tetragonal Y2RbH6 (space group I4/mmm, #139) by r²SCAN -> electron-phonon resistivity at 300 K 39.7 μΩ cm